Crystal, Symmetry, Functional, Electron effective mass [m_0]
Cu1 O1 Tl1, "Cmcm, No. 63", r2SCAN meta-GGA, 0.22